Simulation summary

* gaseous SiMe3(NCO)⁺, doublet, cation of: (isocyanato)trimethylsilane: ωB97X-D3(BJ) highest Hirshfeld spin population among the methyl ligands 0.64, Hirshfeld spin population on the isocyanato ligand 0.10
* gaseous SiMe2(OH)2⁺, doublet, cation of: dihydroxydimethylsilane: ωB97X-D3(BJ) highest Hirshfeld spin population among the methyl ligands 0.65, ρ_spin per OH ligand (Hirshfeld) 0.05